Calculated properties

an extra H atom at an interstitial site in a stack of amorphous HfO₂ between TiN(001) electrodes (6.5 Å from the electrode surface plane at interface 1, inside amorphous HfO₂, 8.6×10¹³ cm⁻²) was studied in r²SCAN (remark: one site in one model), where its stable charge state for EF at the electrode Fermi level equals -1 e, its number of electrons transferred from the defect to the electrode (Bader) equals -0.42, its net Bader charge of the H atom equals -0.59 e and its shortest bond length of the H atom, to Hf equals 1.920 Å.
a bilayer of H-WSeTe (Te-W-Se from the bottom) on H-WSeTe (Se-W-Te from the bottom) sliding from AbA BcB to AbA CaC stacking (stacking sequence read from the bottom up, capital letters denote anions) was studied in optB86b-vdW (remark: the same calculation in r2SCAN+rVV10 missed its lab check; sensitive to the choice of valence shells), where its Frenkel–Kontorova soliton width for a shear wall equals 4.08 nm.
TS2 of In-P bond cleavage in the InP model cluster In(OH)₂(H₂O)-PH₂ under aqueous acid hydrolysis with H₃O⁺ (no further explicit waters, etchant at 1 mol/L, hydrolysis; at this point: In-P breaks) was studied in B3LYP-D4/C-PCM, where its length of the In–P bond to the leaving group equals 3.782 Å and its magnitude of the unstable-mode frequency equals 93 cm^-1.
The Y–Y complex (Y_{Sn}–Y_{Sn}) in tetragonal SnO (charge +2, atom: Y with 5 O at 2.19 to 2.29 Å, part of the defect) was studied in r²SCAN, where its ground-state Bader charge of Y equals 2.18 e.
Within r2SCAN-D4//ωB97X-D3(BJ), an intermediate local minimum on the PES of the gas-phase insertion YCl₃ + SiF₂ → Y(SiClF₂)Cl₂ (spin singlet, new bonds made and old ones not yet broken, off-path) (remark: not checked against measurements) is found to have an enthalpy at 298 K with respect to the infinitely separated reactants of -118.8 kJ/mol.
Within r²SCAN, Zr diffusion along the Σ5 (310)[001] symmetric tilt grain boundary in bcc Mo (remark: this method missed its lab check; may depend on the cell's width) is found to have an Em(Zr_i) along [001], interstitial or interstitialcy of 0.92 eV and an Em(Zr_i) along [13̄0], interstitial or interstitialcy of 2.77 eV.
Within HSE06 at r2SCAN's lattice, the F–Si complex (F_{O}–Si_{In}) in c-In₂O₃ (charge +2, C1 symmetry, local vibrational mode: the highest of 5, mainly a stretch of O-Si) (remark: its lab check passed, but had no case like this) is found to have an ω_harm of 810 cm^-1.
Within r2SCAN+rVV10//rev-vdW-DF2, the reaction SiH3N(CH3)2* → N(CH3)2* + SiH3* on Ni-terminated δ-Ni2Si(100) (axes b < a < c) precovered with 5.7 Cl per nm² (lateral cell area: 1.05 nm²) (remark: the same calculation in rev-vdW-DF2 missed its lab check on clean surfaces' barriers; the layer rearranges into a higher form than its reference, and a lower one may exist) is found to have a transition-state energy relative to the gas-phase reactant of -1.33 eV and a transition-state destabilisation relative to the clean surface, both energies referenced to the gas (positive = less stable) of 0.29 eV.
Within rev-vdW-DF2, an ordered monolayer of the alkyne C6H10 (R-C≡CH → RCC* + ½ H2, R = butyl) on bare Al(111) (3.63 molecules per nm², 1 per cell) (remark: not checked against measurements; a thicker slab binds a little more weakly) is found to have a reaction energy per molecule relative to the uncoated surface and gas-phase molecules (negative = favorable) of -0.83 eV and a reaction energy per unit area relative to the uncoated surface and gas-phase molecules (negative = favorable) of -3.0 eV/nm².
the elementary step Ru(C2H5)Cp(CO)2* → Ru(CH3CH)Cp(CO)2* + H* on the Ru(101̄5) surface precovered with 4.1 C₂H₅ species per nm² (lateral cell area: 1.69 nm²) was studied in rev-vdW-DF2 (remark: this method missed its lab check on clean surfaces' barriers; it binds differently on the clean surface), where its transition-state destabilisation relative to the clean surface, both energies referenced to the gas (positive = less stable) equals 0.83 eV.
Within ωB97M-V/SMD//B3LYP-D4 with 12 explicit outer waters and a learned potential's vibrations, the aqueous conversion of [Ca(SO4)(H2O)7] (square antiprismatic, singlet, ligand bound by 1 sulfuryl O) to [Ca(SO4)(H2O)5] (capped trigonal prismatic, singlet, ligand bound by 2 sulfuryl O) (balanced by liquid water; ligand, in any protonation state: sulfate) (remark: not checked against measurements; unsure by about 10 kJ/mol) is found to have a standard ΔG at 25 °C of 10.0 kJ/mol.
Pt2Si in I4/mmm (in tension along [001], other stresses relaxed) was studied in RPBE, where its σ_true at 1% tensile strain equals 1.52 GPa, its σ_true at 2.5% tensile strain equals 3.93 GPa, its σ_true at 5% tensile strain equals 7.62 GPa, its σ_true at 7.5% tensile strain equals 10.8 GPa, its σ_true at 10% tensile strain equals 13.9 GPa and its σ_true at 12.5% tensile strain equals 16.6 GPa.